{"formula": "Hf2ZrTaO8", "sg": "Pmm2", "xc": "DFT-PBE", "density [g/cm³]": 9.376, "mean distance to the nearest neighbour [Å]": 2.065, "lattice constant a [Å]": 3.593, "lattice constant b [Å]": 3.597, "lattice constant c [Å]": 10.38, "mean distance from the Ta site to its 4 nearest neighbours [Å]": 2.047}
{"formula": "O4PdTlY", "sg": "I4mm, No. 107", "xc": "DFT-PBE", "density [g/cm³]": 8.165, "mean distance to the nearest neighbour [Å]": 2.167, "lattice constant a [Å]": 3.981, "lattice constant c [Å]": 11.90, "mean distance from the Tl site to its 4 nearest neighbours [Å]": 2.319}